monoclinic PtNiGeSi in Pm was studied in SevenNet-0 (machine-learned potential), where its bulk elastic modulus equals 149 GPa.
Mg3STe2 in Imm2 was studied in vdW-DF2, where its bulk elastic modulus equals 37 GPa.